{"formula": "aqueous-phase attack of the OH⁻ ion that cleaves the Si–N bond of Si(OH)₃-NHSiF₃ (a cluster representing silicon nitride)", "case": "3 further explicit waters, etchant at 1 mol/L, associative path", "xc": "ωB97M-V/SMD//B3LYP-D4", "remark": "this method missed its lab check", "ΔE_elec of the intermediate (adduct) vs. separated reactants [kJ mol⁻¹]": -87.2}